PET-MAD-S 1.6 (machine-learned potential) gives GeSi5C5Sn (Pm) an energy of formation of 0.2 eV per atom.